SCAN gives Zn₂PbCs₂S₄ in #12 (-0.8% biaxial strain in the (001) plane) a hole mass (harmonic mean over directions) of 1.174 m_e.
HLE16 predicts that Be₄CdS₃Te₂ in #44 has a hole mass (harmonic mean over directions) of 0.556 m_e.
DFT-PBEsol predicts that ordered PbSe₀.₈Te₀.₂ in #194 has a hole mass (harmonic mean over directions) of 0.346 m_e and an energy relative to the P3m1 order of -0.870 meV/atom.
PBEsol+D3 predicts that BiNS₂F₆ in #65 (+1.5% shear strain between [100] and [010]) (remark: doubtful) has a hole mass (harmonic mean over directions) of 3.027 m_e.
PBEsol+D3(BJ) gives Al₂Ca₂Te₅ in #164 a hole mass (harmonic mean over directions) of 0.415 m_e.
DFT (r2SCAN) gives Na₂CaI₄ in #12 (remark: doubtful) a hole mass (harmonic mean over directions) of 1.097 m_e.
DFT-PBEsol predicts that TiAl₂O₅ in #58 (at 10 GPa) (remark: doubtful) has a hole mass (harmonic mean over directions) of 3.129 m_e.
DFT-PBEsol gives GaZnCuSe₃ in #9 (remark: doubtful: the gap is so narrow that the bands may be inverted) a hole mass (harmonic mean over directions) of 0.096 m_e.
DFT (r2SCAN) gives PbZrMg₂O₆ in #146 (+1% biaxial strain in the (0001) plane) (remark: doubtful) a hole mass (harmonic mean over directions) of 2.149 m_e.
rev-vdW-DF2 gives C2HgN2Se2 in C2/m (on the lattice of C2HgN2S2) a hole mass (harmonic mean over directions) of 0.805 m_e.
HSE06+D3 gives C₃H₉ClSn in #11 (remark: doubtful) a hole mass (harmonic mean over directions) of 3.512 m_e.
GLLB-SC gives Sc₂CF₂ in #166 (+2.25% shear strain between [11-20] and [0001]) (remark: doubtful) a hole mass (harmonic mean over directions) of 1.227 m_e.
rVV10 predicts that C₁₄H₁₈Br₂N₂Pd in #2 (at 2 GPa) (remark: doubtful) has a hole mass (harmonic mean over directions) of 4.023 m_e.
r2SCAN+D3(BJ) gives Sn₃Hf₂S₆Se₄ in #156 (at 2 GPa) a hole mass (harmonic mean over directions) of 0.349 m_e.
N12 gives PtZrHfS₆ in #156 a hole mass (harmonic mean over directions) of 0.940 m_e.
TASK predicts that wurtzite ZnTe in #186 (+1.5% biaxial strain in the (11-20) plane) has a hole mass (harmonic mean over directions) of 0.339 m_e. In the lab, unstrained ZnTe (zincblende, F-43m) shows a hole mass of 0.65 m_e.
rVV10 predicts that C₂₈H₁₈P₆ in #2 (remark: doubtful: it relaxed to a cell whose proportions differ from the given one's by over 8%) has a hole mass (harmonic mean over directions) of 0.499 m_e.
GLLB-SC gives Ta2O5 in P-1 (on the lattice of V2O5) (remark: doubtful) a hole mass (harmonic mean over directions) of 2.147 m_e.
rev-vdW-DF2 predicts that C6H8O4 in P1 (at 4 GPa) (remark: doubtful) has a hole mass (harmonic mean over directions) of 4.351 m_e.
DFT (r2SCAN) gives Zn₂Cd₄MgTe₇ in #44 (+2% uniaxial strain along [100], other dimensions held) a hole mass (harmonic mean over directions) of 0.269 m_e, an energy relative to the unstrained cell of 2.434 meV/atom and a uniaxial stress, positive in tension of 1.301 GPa.
PBEsol+D3(BJ) gives GeTe2 in P41212 a hole mass (harmonic mean over directions) of 0.410 m_e.
DFT (r2SCAN) predicts that LiSeAsS in #8 (+1% biaxial strain in the (100) plane) (remark: doubtful) has a hole mass (harmonic mean over directions) of 0.338 m_e.
HSE06+D3(BJ) gives C₄H₁₆Cl₆N₂Pt in #71 (-2.4% uniaxial strain along [100]) (remark: doubtful) a hole mass (harmonic mean over directions) of 5.726 m_e.
vdW-DF2 gives HfSn₂Cl₈ in #12 a hole mass (harmonic mean over directions) of 1.425 m_e.